Simulation summary

Si–C bond cleavage by aqueous F⁻ in the low-k organosilicate cluster model Si(OH)3-CH3, 1 M etchant, no further explicit water, associative path | ωB97M-V/SMD//B3LYP-D4 (remark: this method missed its lab check; with so few waters the separated reactants lie too high, so the etchant seems too reactive) | relative Gibbs energy of the pre-reactive complex (25 °C, separated reactants as zero) -32.8 kJ mol⁻¹ | Gibbs free energy of the first transition state (Si-F bond formation) relative to the separated reactants at 25 °C -7.3 kJ mol⁻¹ | G(adduct intermediate) − G(separated reactants) at 25 °C -25.6 kJ mol⁻¹ | free energy of the second transition state (Si–C bond breaking and hydrogen transfer) relative to the isolated reactants at 25 °C 80.0 kJ mol⁻¹ | Gibbs energy ΔG of the post-reactive complex relative to the reactants at infinite separation (25 °C) -116.8 kJ mol⁻¹
the aqueous cleavage of the Si-Si bond of Si(OH)3-SiH2BH3⁻ (a cluster model of boron-doped silicon) by water, 3 further explicit waters, in pure water, associative path | ωB97M-V/C-PCM//B3LYP-D4 (remark: this method missed its lab check) | relative Gibbs energy of the pre-reactive complex (25 °C, separated reactants as zero) 8.6 kJ mol⁻¹ | Gibbs free energy of the first transition state (Si-O bond formation and 2 H transfers) relative to the separated reactants at 25 °C 119.6 kJ mol⁻¹ | G(adduct intermediate) − G(separated reactants) at 25 °C 114.3 kJ mol⁻¹ | free energy of the second transition state (Si–Si bond breaking with hydrogen transfer) with respect to the isolated reactants at 25 °C 165.8 kJ mol⁻¹ | Gibbs energy ΔG of the post-reactive complex relative to the reactants at infinite separation (25 °C) -105.5 kJ mol⁻¹
SiGe cluster model SiH2(GeH3)-H undergoing Si-H oxidation by H2SO5 in water, concerted oxidation pathway, 3 extra explicit waters, 1 mol L⁻¹ pre-associated etchant | ωB97M-V/SMD//B3LYP-D4 (remark: this method missed its lab check) | relative Gibbs energy of the pre-reactive complex (25 °C, separated reactants as zero) 30.4 kJ mol⁻¹ | Gibbs energy ΔG of the post-reactive complex relative to the reactants at infinite separation (25 °C) -399.8 kJ mol⁻¹
the aqueous cleavage of the Si-Si bond of Si(OH)F-Si on an edge of a ten-atom cage cut from silicon and capped with H, as on a (100) face (a cluster model of silicon) by HF with H3O⁺, 3 further explicit waters, etchant at 1 mol/L, its parts already together, associative path | ωB97M-V/SMD//B3LYP-D4 (remark: this method missed its lab check) | relative Gibbs energy of the pre-reactive complex (25 °C, separated reactants as zero) 23.5 kJ mol⁻¹ | G(TS1) − G(separated reactants) for Si–F bond formation with H transfer at 25 °C 51.2 kJ mol⁻¹ | free-energy difference at 25 °C (first intermediate, an adduct, minus separated reactants) 30.3 kJ mol⁻¹ | free energy of the second transition state (Si–Si bond breaking with hydrogen transfer) with respect to the isolated reactants at 25 °C 81.7 kJ mol⁻¹ | free energy of intermediate 2, with the bond cleaved and a new group on the centre, relative to the isolated reactants at 25 °C 71.8 kJ mol⁻¹ | Gibbs energy ΔG of the post-reactive complex relative to the reactants at infinite separation (25 °C) -87.2 kJ mol⁻¹
aqueous cleavage of the Ge-O bond of Ge(GeH3)2(OH)-OGeH3 (a cluster model of germanium's native oxide) by acid hydrolysis with H3O⁺, microsolvated by 3 extra waters, 1 mol/L etchant, associative route | r²SCAN-D4/SMD//B3LYP-D4 (remark: this method missed its lab check) | relative Gibbs energy of the pre-reactive complex (25 °C, separated reactants as zero) 13.5 kJ mol⁻¹ | Gibbs free energy of the first transition state (Ge-O bond formation) relative to the separated reactants at 25 °C 35.6 kJ mol⁻¹ | G(adduct intermediate) − G(separated reactants) at 25 °C 32.8 kJ mol⁻¹ | free energy of the second transition state (Ge–O bond breaking and hydrogen transfer) with respect to the isolated reactants at 25 °C 30.9 kJ mol⁻¹ | Gibbs energy ΔG of the post-reactive complex relative to the reactants at infinite separation (25 °C) 19.1 kJ mol⁻¹
the aqueous cleavage of the Si-O bond of Si(OH)2F-OSiH3 (a cluster model of SiO2) by F⁻, 4 further explicit waters, etchant at 1 mol/L, associative path | ωB97M-V/SMD//B3LYP-D4 (remark: this method missed its lab check) | relative Gibbs energy of the pre-reactive complex (25 °C, separated reactants as zero) 0.4 kJ mol⁻¹ | Gibbs free energy of the first transition state (Si-F bond formation) relative to the separated reactants at 25 °C 14.7 kJ mol⁻¹ | G(adduct intermediate) − G(separated reactants) at 25 °C -3.7 kJ mol⁻¹ | relative free energy of TS2 at 25 °C (Si-O cleavage, separated reactants taken as zero) 58.3 kJ mol⁻¹ | Gibbs energy ΔG of the post-reactive complex relative to the reactants at infinite separation (25 °C) 22.7 kJ mol⁻¹
cleavage of the Ti–N bond in TiF3-NHTi(OH)3 by HO2⁻ in aqueous solution, the O-O bond of the attacking HO2⁻ staying whole, TiF3-NHTi(OH)3 modelling oxidized Ti nitride surfaces, 1 M etchant, 3 more waters treated explicitly, bond from the metal to the incoming group forms first | LC-ωPBE-D3(BJ)/SMD//B3LYP-D4 (remark: this method missed its lab check; includes the metal's uptake of water; the metal may hold too few waters; forms with a further bridge, which can be much lower, were left out) | relative Gibbs energy of the pre-reactive complex (25 °C, separated reactants as zero) -135.7 kJ mol⁻¹ | Gibbs free energy of the first transition state (Ti-O bond formation) relative to the separated reactants at 25 °C -106.5 kJ mol⁻¹ | ΔG for forming the first intermediate, with the bond unbroken and a new non-water ligand on the metal, from the separate reactants at 25 °C -122.8 kJ mol⁻¹ | G(TS2) − G(separated reactants) for H transfer at 25 °C -110.1 kJ mol⁻¹ | relative free energy of the bond-intact second intermediate bearing a new non-aqua ligand on the metal (25 °C, sum of isolated reactants set to zero) -136.7 kJ mol⁻¹ | Gibbs free energy of TS3 (2 H transfers) relative to the separated reactants at 25 °C -141.8 kJ mol⁻¹
H3O⁺-assisted hydrolysis of Si(GeH3)3–OH (a cluster mimicking SiGe) at the Si–O bond in water, microsolvated by 3 extra waters, 1 mol/L etchant, associative route | ωB97M-V/C-PCM//B3LYP-D4 (remark: this method missed its lab check; probably too high, as the hydronium must stay beside the bond) | relative Gibbs energy of the pre-reactive complex (25 °C, separated reactants as zero) 41.8 kJ mol⁻¹ | G(adduct intermediate) − G(separated reactants) at 25 °C 73.0 kJ mol⁻¹ | Gibbs energy ΔG of the post-reactive complex relative to the reactants at infinite separation (25 °C) 37.9 kJ mol⁻¹
aqueous cleavage of the Ge-Ge bond of GeH3-GeH3 (a cluster model of germanium) by OH⁻ with N(CH3)4⁺, 1 M pre-complexed etchant, +3 explicit H2O, direct reaction, no adduct formed | PBE0-D3(BJ)/SMD//B3LYP-D4 (remark: this method missed its lab check) | relative Gibbs energy of the pre-reactive complex (25 °C, separated reactants as zero) 21.5 kJ mol⁻¹ | Gibbs free energy of TS1 (Ge–O formation, Ge–Ge cleavage and H transfer) relative to the separated reactants at 25 °C 89.2 kJ mol⁻¹ | Gibbs energy with respect to the infinitely separated reactants of the intermediate with the bond cleaved and a new group attached to the centre at 25 °C 74.3 kJ mol⁻¹ | Gibbs energy ΔG of the post-reactive complex relative to the reactants at infinite separation (25 °C) 34.8 kJ mol⁻¹
neutral aqueous hydrolysis of Si(OSiH3)F2–OSiH3 (a cluster mimicking SiO2) at the Si–O bond, microsolvated with 1 extra H2O, in neat H2O, associative (via adduct) | LC-ωPBE-D3(BJ)/SMD//B3LYP-D4 (remark: this method missed its lab check) | relative Gibbs energy of the pre-reactive complex (25 °C, separated reactants as zero) 24.4 kJ mol⁻¹ | Gibbs free energy of the first transition state (Si-O bond formation) relative to the separated reactants at 25 °C 40.0 kJ mol⁻¹ | free-energy difference at 25 °C (first intermediate, an adduct, minus separated reactants) 34.6 kJ mol⁻¹ | G(TS2, 2 H transfers) − G(separated reactants) at 25 °C 71.4 kJ mol⁻¹ | ΔG(separated reactants → adduct Int2) at 25 °C 45.3 kJ mol⁻¹ | ΔG(TS3, Si–O cleavage) vs. separated reactants at 25 °C 48.6 kJ mol⁻¹
aqueous-phase Si–H scission by NH2O⁻ in the Si(SiH3)2F-H cluster model of Si, microsolvated by 3 extra waters, 1 mol/L etchant, associative route | PBE0-D3(BJ)/SMD//B3LYP-D4 (remark: this method missed its lab check) | relative Gibbs energy of the pre-reactive complex (25 °C, separated reactants as zero) 27.2 kJ mol⁻¹ | free-energy difference at 25 °C (first intermediate, an adduct, minus separated reactants) -21.4 kJ mol⁻¹ | relative free energy of TS2 at 25 °C (Si-O bond formation, separated reactants taken as zero) 20.1 kJ mol⁻¹ | ΔG(separated reactants → adduct Int2) at 25 °C 2.4 kJ mol⁻¹ | ΔG(TS3) vs. separated reactants, Si–H bond breaking with H transfer, T = 25 °C 30.1 kJ mol⁻¹ | Gibbs energy ΔG of the post-reactive complex relative to the reactants at infinite separation (25 °C) -93.4 kJ mol⁻¹
the aqueous cleavage of the Si-O bond of Si(OH)3-OTi(OH)3 (a cluster model of a silicate of Ti) by HF with H3O⁺, 3 further explicit waters, etchant at 1 mol/L, its parts already together, associative path | ωB97M-V/C-PCM//B3LYP-D4 (remark: this method missed its lab check; includes the metal's uptake of water; the metal may hold too few waters; forms with a further bridge, which can be much lower, were left out) | relative Gibbs energy of the pre-reactive complex (25 °C, separated reactants as zero) -29.1 kJ mol⁻¹ | G(TS1) − G(separated reactants) for Si–F bond formation with H transfer at 25 °C -3.5 kJ mol⁻¹ | G(adduct intermediate) − G(separated reactants) at 25 °C -42.7 kJ mol⁻¹ | relative free energy of TS2 at 25 °C (Si-O cleavage, separated reactants taken as zero) -16.8 kJ mol⁻¹ | Gibbs energy ΔG of the post-reactive complex relative to the reactants at infinite separation (25 °C) -32.6 kJ mol⁻¹